Computed values

When Ba3Cr2O8 (hexagonal, R-3m) is measured, the density is 5.25 g/cm³ (298 K).
Task: estimate the r2SCAN+U result for Ba₃Cr₂O₈ (space group C2).
Answer: density 5.24 g cm⁻³ and formation energy with respect to competing phases -34 meV/atom

When Al2O3 (α (sapphire), R-3c) is measured, the band gap is 8.8 eV.
Task: estimate the DFT-HSE06 result for Al₂O₃ (space group R-3).
Answer: theoretical smallest valence-to-conduction band separation at the same k-point 7.38 eV

Task: estimate the DFT-r2SCAN result for Bi₃GeVMoO₁₂ (space group P2₁/m).
Answer: bulk modulus B 34 GPa

Task: estimate the r2SCAN+rVV10 result for Mg₂₉Ga₂Te₃₂ (space group P-42m).
Answer: Young modulus 35 GPa

Q: What does HSE06 with spin-orbit coupling where it matters, averaged at 300 K, over all directions give for monoclinic Ga2S3 (space group Cc) (carriers: holes)?
A: The direction-averaged hole mass from HSE06 is 1.35 m_0.

Task: estimate the DFT-r2SCAN result for Pd₅IrTe₄ (space group C2).
Answer: mean atomic volume 21.2 Å3/atom

Q: What does DFT-r2SCAN give for ReIr (space group P-6m2)?
A: The net magnetization is 0.00 μ_B/atom.

Task: estimate the r2SCAN+rVV10, against HSE06's band edges result for an As_Se center in NaInSe₂ (space group R-3m).
Answer: donor depth below E_c 1.09 eV, acceptor ionisation energy (E_A − E_V) 0.76 eV, depth of the deepest CTL from the closest band edge 0.76 eV, peak position of the acceptor luminescence band 0.66 eV and classical capture barrier 0.26 eV

Task: estimate the DFT-HSE06 result for Ca₃FeO₄ (space group Cm).
Answer: theoretical E_gap 3.16 eV

Task: estimate the DFT-r2SCAN result for the (01-12) surface of TiWC₂ (space group R3m).
Answer: surface energy σ 2.93 J/m2

Q: What does DFT-PBEsol give for Sc₂SiSb (space group Cmcm)?
A: The G-modulus is 45 GPa and the Young modulus is 115 GPa.

Task: estimate the DFT-HSE06 result for LiScHf₅Zr₁₄O₃₉ (space group P1).
Answer: theoretical E_gap 2.23 eV